First-principles data

We ran HSE06 ΔSCF on r2SCAN+rVV10 geometries on an O atom (bonded to Mo, and to Ti of the surface) of intact adsorbed MoO2Cl2 on hydroxylated anatase TiO2(001), with 4.7 terminal OH per nm² (coverage 0.78 per nm²) (remark: not checked against measurements; the real surface's full reconstruction is left out) and found that its core-level O 1s binding-energy shift (relative to O bonded to Mo in gaseous MoO2Cl2) is -1.48 eV. When an O atom (of a hydroxyl; neighbours Ga at 1.87 Å (which has 4 O), Ga at 1.96 Å (5 O); H at 0.986 Å; 0.99 Å from the defect) at interstitial H (charge -1; as a hydroxyl; nearest metals Ga at 2.5 Å, Ga at 2.5 Å, Ga at 2.7 Å, Ga at 2.9 Å and Ga at 3.1 Å) in amorphous Ga2O3 is calculated with HSE06 ΔSCF on r2SCAN geometries (remark: a learned potential made the glass; metals trap two of the electrons; without the cell's charged background, about 0.2 eV higher per unit of positive charge), the core-level O 1s binding-energy shift (relative to its element's mean in the defect-free film) is 1.50 eV. We ran HSE06 ΔSCF on an O atom (bonded to 1 H at 1.00 Å and 2 Ga at 1.80 to 2.00 Å; bonded to the added H; 2.4 Å into the amorphous InGaZnO4 from the interface) at an O vacancy with added 2 H (charge +4; 1.9 Å into the amorphous InGaZnO4 from the interface) in a stack of amorphous Al2O3 on amorphous InGaZnO4 (remark: atoms' shifts narrowly missed their lab check; one small model of the interface; includes a wider rearrangement of the stack; atoms move off their sites; the passivant doesn't stay bonded at the defect) and found that its core-level O 1s binding-energy shift (relative to the same atom without the defect) is 3.07 eV. We ran RPBE ΔSCF on r2SCAN+rVV10 geometries on an O atom (bonded to H and C, and to Cu of the surface; donating an H bond to O) of intact adsorbed hexafluoroacetylacetone (enol) on bare (100)-oriented copper surface (coverage 0.99 per nm²) (remark: not checked against measurements) and found that its core-level O 1s binding-energy shift (relative to O bonded to H and C in gaseous Hhfac, after adding the adsorbate-free surface's work function) is -3.40 eV. When an O atom (of a hydroxyl; neighbours Zn at 2.03 Å (which has 4 O), Zn at 2.12 Å (5 O), In at 2.37 Å (5 O); H at 0.968 Å; 0.97 Å from the defect) at interstitial H (charge -1; as a hydroxyl; nearest metals Zn at 2.5 Å, Zn at 2.6 Å, In at 2.8 Å, Ga at 2.9 Å and Zn at 3.1 Å) in low-density amorphous structure of InGaZnO₄ at 5.24 grams per cubic centimetre is calculated with HSE06 ΔSCF on r2SCAN geometries (remark: a learned potential made the glass; the structure isn't a minimum in HSE06; metals trap two of the electrons, and in HSE06 such forms are almost never as stable as charge +1; without the cell's charged background, about 0.2 eV higher per unit of positive charge), the core-level O 1s binding-energy shift (relative to its element's mean in the defect-free film) is 1.61 eV. We ran LAK ΔSCF on r2SCAN geometries on an O atom (neighbours Zn at 1.98 Å (which has 4 O), In at 2.12 Å (5 O), In at 2.21 Å (4 O); 3.75 Å from the defect) at an O vacancy holding one H (charge -1; as H on metal; the missing O was bonded to 3 In and 1 Zn; nearest metals In at 2.2 Å, In at 2.2 Å, Zn at 2.3 Å, In at 2.3 Å and In at 3.1 Å) in amorphous indium-zinc oxide (1:2 In:Zn) (remark: not checked against measurements; a learned potential made the glass; it may ionize in a larger cell; metals trap two of the electrons, and in HSE06 such forms are almost never as stable as charge +1; without the cell's charged background, about 0.2 eV higher per unit of positive charge) and found that its core-level O 1s binding-energy shift (relative to its element's mean in the defect-free film) is -1.05 eV. When an O atom (neighbours Ga at 1.94 Å (which has 3 O), Zn at 1.99 Å (4 O), Zn at 2.04 Å (4 O), Zn at 2.05 Å (4 O); 3.47 Å from the defect) at an O vacancy holding one H (charge -1; as H on metal; the missing O was bonded to 1 Ga and 3 Zn; nearest metals Ga at 1.6 Å, Zn at 1.7 Å, Zn at 2.1 Å, Zn at 2.2 Å and Zn at 3.0 Å) in amorphous gallium-zinc oxide (1:5 Ga:Zn) is calculated with r2SCAN ΔSCF (remark: not checked against measurements; a learned potential made the glass; it may ionize in a larger cell; metals trap two of the electrons, and in HSE06 such forms are almost never as stable as charge +1; without the cell's charged background, about 0.2 eV higher per unit of positive charge), the core-level O 1s binding-energy shift (relative to its element's mean in the defect-free film) is -0.10 eV. When an added O atom (bonded to 6 Ti at 2.15 to 2.27 Å; 4.2 Å into the electrode from the electrode's outer plane) at O on N's site (4.2 Å into the electrode from the electrode's outer plane) in a stack of amorphous SiO2 between TiN(001) electrodes with 1.7 more O per nm² is calculated with r2SCAN ΔSCF (remark: atoms' shifts narrowly missed their lab check; one small model of the interface; the shift's zero is unsure by a few tenths of an eV; includes this model's interface dipole), the core-level O 1s binding-energy shift (relative to the mean line 3 to 5.5 Å from the metal in the amorphous SiO2 without the defect) is -1.19 eV. When an O atom (of a hydroxyl; neighbours Ga at 1.87 Å (which has 4 O), Zn at 2.00 Å (4 O); H at 0.966 Å; 0.97 Å from the defect) at interstitial H (charge +1; as a hydroxyl; nearest metals Ga at 2.4 Å, Zn at 2.6 Å, Ga at 3.2 Å, Zn at 3.4 Å and Zn at 3.6 Å) in amorphous gallium-zinc oxide (1:1 Ga:Zn) is calculated with LAK ΔSCF on r2SCAN geometries (remark: a learned potential made the glass; includes a lasting rearrangement of the glass; without the cell's charged background, about 0.2 eV higher per unit of positive charge), the core-level O 1s binding-energy shift (relative to its element's mean in the defect-free film) is 1.68 eV. When an O atom (bonded to 2 Si at 1.62 to 1.69 Å with an angle of 158°; 2.4 Å from the defect's centre; 2.2 Å into the amorphous SiO2 from the SiO2/Hf0.5Zr0.5O2 interface nearest the channel's lower face) at an O vacancy (charge 0; 0.1 Å into the amorphous Hf0.5Zr0.5O2 from the SiO2/Hf0.5Zr0.5O2 interface nearest the channel's lower face) in a stack of Hf0.5Zr0.5O2/SiO2 on Si(001) is calculated with r2SCAN ΔSCF on HSE06 geometries (remark: atoms' shifts narrowly missed their lab check; one small model of the interface), the core-level O 1s binding-energy shift (relative to the mean line inside the amorphous SiO2 on the channel's upper face without the defect) is -0.66 eV. When an O atom (neighbours Zn at 1.91 Å (which has 5 O), Zn at 1.92 Å (4 O), In at 2.24 Å (4 O); 3.1 Å from the defect) at an O vacancy (charge 0; the missing O was bonded to 3 In; nearest metals In at 1.3 Å, In at 1.7 Å, In at 3.4 Å, Zn at 3.5 Å and In at 3.5 Å) in amorphous indium-zinc oxide (2:1 In:Zn) is calculated with LAK ΔSCF on r2SCAN geometries (remark: not checked against measurements; a learned potential made the glass; the structure isn't a minimum in HSE06; it may ionize in a larger cell; includes a lasting rearrangement of the glass), the core-level O 1s binding-energy shift (relative to its element's mean in the defect-free film) is -0.95 eV. We ran r2SCAN ΔSCF on an O atom (neighbours Zn at 1.92 Å (which has 4 O), Zn at 2.06 Å (4 O), In at 2.13 Å (5 O), In at 2.37 Å (6 O); 2.03 Å from the defect) at an O vacancy (charge +2; the missing O was bonded to 1 In and 3 Zn; nearest metals Zn at 2.2 Å, In at 2.2 Å, Zn at 2.3 Å, Zn at 2.3 Å and In at 2.8 Å) in amorphous multicomponent oxide with In, Ga and Zn cations in a mole ratio of 5:1:3 (remark: not checked against measurements; a learned potential made the glass; without the cell's charged background, about 0.2 eV higher per unit of positive charge) and found that its core-level O 1s binding-energy shift (relative to its element's mean in the defect-free film) is 0.69 eV. We ran HSE06 ΔSCF on r2SCAN+rVV10 geometries on an O atom (in C2F3O2; bonded to C, and to 2 Y of the surface) of the adsorbed product of the step OH* + CF3COOH → O2CCF3* + H2O on hydroxylated (111)-oriented slab of bixbyite Y₂O₃ with 3.1 bridged OH groups per nm² (coverage 0.52 per nm²) (remark: not checked against measurements; the product may have lower forms) and found that its core-level O 1s binding-energy shift (relative to O bonded to C in gaseous CF3COOH) is -2.85 eV. When an O atom (bonded to 2 Si at 1.58 to 1.70 Å with an angle of 133°; 3.1 Å from the defect's centre; 2.8 Å into the amorphous SiO2 from the interface) at an O vacancy with added 2 F (charge -2; 0.2 Å into the amorphous SiO2 from the interface) in a stack of monoclinic-phase (001) HfO₂ on top of a-SiO₂ is calculated with HSE06 ΔSCF (remark: atoms' shifts narrowly missed their lab check; one small model of the interface; atoms move off their sites), the core-level O 1s binding-energy shift (relative to the same atom without the defect) is -2.81 eV. We ran HSE06 ΔSCF on r2SCAN geometries on an O atom (of a hydroxyl; neighbours In at 2.17 Å (which has 6 O), In at 2.20 Å (6 O); H at 0.972 Å; 0.97 Å from the defect) at interstitial H (charge -1; as a hydroxyl; nearest metals In at 2.4 Å, In at 2.6 Å, In at 2.8 Å, In at 2.8 Å and In at 3.5 Å) in amorphous indium-gallium oxide (3:1 In:Ga) (remark: a learned potential made the glass; it may ionize in a larger cell; metals trap two of the electrons, and in HSE06 such forms are almost never as stable as charge +1; includes a lasting rearrangement of the glass; without the cell's charged background, about 0.2 eV higher per unit of positive charge) and found that its core-level O 1s binding-energy shift (relative to its element's mean in the defect-free film) is 1.39 eV. When an O atom (bonded to 3 Ga at 1.82 to 1.98 Å; 4.4 Å from the defect's centre; 5.9 Å into the β-Ga2O3 from the interface) at an O vacancy with added 2 H (charge +4; 2.5 Å into the β-Ga2O3 from the interface) in a stack of amorphous Al₂O₃ on (2̄01) β-Ga₂O₃ is calculated with r2SCAN ΔSCF on HSE06 geometries (remark: atoms' shifts narrowly missed their lab check; one small model of the interface; the glass has partly ordered; includes a wider rearrangement of the stack; atoms move off their sites; the passivant doesn't stay bonded at the defect), the core-level O 1s binding-energy shift (relative to the mean line inside the β-Ga2O3 without the defect) is 0.60 eV.